Computed values

Within r2SCAN, from the optical spectrum, RaAu [Cmcm] (wavelength: 633, thickness: 10) is found to have a free-carrier plasma energy of 4.27 eV. Cu6BeSe2 [P-4m2] was studied in DFT-PBEsol, where its density ρ equals 7.27 g cm⁻³, its energy above the convex hull of competing phases equals 138 meV per atom and its N(EF) equals 0.21 per eV per atom. In₂MoN₄ [Fd-3m] was studied in r2SCAN+rVV10, where its cell volume per atom equals 13 A^3/atom. K₃TaSeS₃ [R3c] was studied in r2SCAN+rVV10, where its bulk modulus K equals 19 GPa. Within r2SCAN, quasi-harmonic to first order, FeAl₂N₃ [I-4m2] is found to have a r2SCAN-calculated average linear thermal expansivity at T = 300 K of 3.1 ppm/K, a r²SCAN mean coefficient of linear thermal expansion (CLTE) between 300 and 1000 K of 4.8 ppm/K, a Grüneisen γ (300 K, r²SCAN) of 0.71 and an αV BT (300 K, r²SCAN) of 1.79 MPa/K. Within Boltzmann equation in r2SCAN+rVV10, BiGeTe3 [P-31m] (temperature: 300) is found to have an orientation-averaged phonon thermal conductivity at 300 K from r²SCAN Boltzmann transport calculations of 2.21 W/m-K, a lowest principal lattice thermal conductivity at 300 K from the phonon Boltzmann equation with r2SCAN force constants of 0.93 W/m-K, a ratio of maximum to minimum directional lattice thermal conductivity at 300 K from the Boltzmann transport equation with the r2SCAN functional of 3.07, a mean relative phonon linewidth at 300 K (BTE, r2SCAN) of 1.47 % and a proportion of κL due to wave-like phonon tunnelling at 300 K (Boltzmann equation, r2SCAN) of 3.97 %. A (11-20)-oriented surface of ScSbS₃ [R3m] was studied in r2SCAN+rVV10, where its surface formation energy equals 0.7 J m⁻². BaAgTiSbO6 [F-43m] was studied in DFT-r2SCAN, where its formation energy equals -2.2 eV atom⁻¹. Within r2SCAN+rVV10, Li₄PbTe₃ [R-3m] is found to have a cell volume per atom of 26 A^3/atom. RaPbF₆ [R-3] was studied in DD-r2SCANH with spin-orbit coupling, where its calculated Eg equals 7.8 eV. Within r2SCAN+rVV10, Os₃P₃Te₂Se [P2₁/c] is found to have a magnetic moment per atom of 0.0 Bohr magnetons per atom. Within DFT-r2SCAN, La₃Cu₃BiSb₃ [R3c] is found to have a calculated Eg of 0.4 eV. InGa₁₂AlN₁₄ [P3] was studied in phonons at Γ and the response to a field (r2SCAN), where its total (electronic + ionic) dielectric constant passed to AMSET equals 10.0 and its effective polar optical phonon energy equals 89 meV. Within HSE06 with spin-orbit coupling where it matters, over all directions, BaIn₂Se₂ [R-3m] (carriers: both) is found to have a me* of 0.44 m₀. Ba₂PtIrO₆ [C2/m] was studied in DFT-r2SCAN, where its highest magnetic moment on any atom equals 0.40 μ_B, its magnetic polarization J equals 0.00 T and its energy by which FM order is favored over the best competing order equals -13.6 meV per magnetic atom. Within DFT-r2SCAN, Sc₂Ti₂O₇ [Fd-3m] is found to have a bulk modulus K of 211 GPa.